low-density amorphous InGaZnO4 (5.53 g/cm³), O atom (neighbours Ga at 1.90 Å (which has 4 O), Zn at 2.03 Å (4 O), Zn at 2.05 Å (4 O), Zn at 2.08 Å (4 O)), undefected host, quenched structure no. 3, broadening width 1 eV, energies corrected to reproduce the experimental peak in ZnO by r²SCAN with a full core hole (remark: such values missed their lab check; a learned potential made the glass) => O K-edge absorption onset at a cross section of 0.25 Mb 532.40 eV, centroid energy of the O K-edge absorption spectrum between 528 and 548 eV 538.58 eV, oxygen K-edge absorption peak energy (1st of 2 peaks) 533.8 eV, O K-edge XAS peak position (peak 2 of 2) 539.5 eV